Simulation summary

crystal; space group; theory; result
SbGa3P4; R3m; DFT-PBEsol; electronic DOS in a window of about ±0.2 eV centered on the Fermi energy 0.338 states/eV per atom
BiVN2F2; Cmmm; revTPSS; "electronic DOS in a window of about ±0.2 eV centered on the Fermi energy 0.262 states/eV per atom; degree of spin polarisation around EF -3.10 %; highest spin moment of any atom 1.163 Bohr magnetons"